First-principles data

At the r2SCAN ΔSCF on r2SCAN+rVV10 geometries level, a surface O atom (bonded to 2 Hf, and to Hf of the adsorbate; 0.2 Å below the adsorbate-free surface's top heavy atom) beside the adsorbed product of the step O-H* + (O)2Hf(NMe2)2* → (O)3Hf(NMe2)* + HNMe2 (earlier: Hf(NMe2)4 binds at O-H and loses NMe2 as HNMe2, then the grafted group loses NMe2 as HNMe2 to another O-H) on monoclinic HfO2(001) hydroxylated to 7.6 bridged OH groups/nm² (coverage 0.95 per nm²) (remark: its lab check passed, but had no case like this; the product may have lower forms) shows a core-level O 1s binding energy (from the vacuum level of the adsorbate-free surface, calibrated to one measured line) of 535.48 eV, a core-level O 1s binding-energy shift (relative to the substrate's own line) of 0.17 eV, an initial-state part of the O 1s shift (relative to the substrate's own line) of 0.03 eV and a final-state (screening) part of the O 1s shift (relative to the substrate's own line) of 0.14 eV.

At the HSE06 ΔSCF on r2SCAN+rVV10 geometries level, a surface O atom (bonded to Si, and to In of the adsorbate; 0.4 Å below the adsorbate-free surface's top heavy atom) beside the adsorbed product of the step O-InCl2* + Sb(SiMe3)3 → O-InCl(Sb(SiMe3)2)* + SiMe3Cl (earlier: InCl3 monomer binds at O-H and loses Cl as HCl) on α-cristobalite SiO2(101) slab with single (Q3) silanols at a coverage of 4.9 nm⁻² (coverage 0.61 per nm²) (remark: its lab check passed, but had no case like this; the product may have lower forms; less sure, as electrons probably drifted into a level that the hole pulls down) shows a core-level O 1s binding energy (from the vacuum level of the adsorbate-free surface, calibrated to one measured line) of 536.00 eV and a core-level O 1s binding-energy shift (relative to the substrate's own line) of -1.96 eV.